DFT results

PtSi2 (space group Pnnm), (110) surface, 12.3 Å film / DFT (LDA) / N(E) within ~0.2 eV of EF: 0.294 states/eV per atom
BaYBSe4 (space group P21/m), I substituting for Se (site 1 of 3), 1 in 16 / DFT-r2SCAN / total spin moment ms of the cell: 1 Bohr magnetons / highest spin moment of any atom: 0.268 Bohr magnetons
Mo₂Nb₃ (space group I4/mmm, #139), neutral Mo vacancy, 25-atom cell / DFT-HSE06 / N(E) within ~0.4 eV of EF: 0.723 states/eV per atom
Bi₂Cd (space group I4₁22, #98), In-for-Cd substitution, 1 in 8 / DFT-HSE06 / substitutional energy: 0.01 eV
TiSrP₂O₈ (space group C2/c, #15), Cl-for-O substitution (site 4 of 4), 6.25% Cl / EV93 / total spin moment ms of the cell: 1 Bohr magnetons / highest spin moment of any atom: 0.717 Bohr magnetons
monoclinic NbFeO₄ (space group P2/c, #13), neutral Fe vacancy, 24-atom cell / DFT-r2SCAN / total spin moment ms of the cell: 12 Bohr magnetons / highest spin moment of any atom: 4.062 Bohr magnetons
Co7Pd (space group P-6m2), neutral H interstitial, 24-atom cell / DFT-PBEsol / max. displacement of host atoms: 0.061 Å
AlIn₂Sr₂ (space group C2/m, #12), neutral Sr interstitial, 30-atom cell, from the pure elements / DFT-HSE06 (remark: doubtful: it includes the strain energy of another functional's geometry) / ΔEf: 1.47 eV